Compound  System  Method  Remark  log10 of the Cu(111)/SiOCH uptake rate ratio at 150 °C  log10 of the Cu(111)/SiOCH uptake rate ratio at 250 °C  log10 of the Cu(111)/SiOCH uptake rate ratio at 350 °C
adsorbate-free Cu(111) against model SiOCH (methylated a-SiO2, 2.8 Si-bound CH3 and 1.4 OH per square nanometre)  initial uptake of RuO4 after the inhibitor (dimethylamino)trimethylsilane (100 Pa; a layer with a one-molecule gap in each cell wherever it stays, which leaves SiOCH with none), precursor pressure of 10 Pa  transition-state theory on optB88-vdW//r2SCAN+rVV10 (no better than guessing on published processes)  r2SCAN+rVV10 missed its lab check on sticking probabilities; first steps on ideal surfaces, not a film's selectivity; one patch of a glass that a learned potential made; the slab may have a lower form; this approach missed its lab check on selectivity; uptake on Cu(111) may be too high; uptake on SiOCH may be too low  12.0  10.5  9.5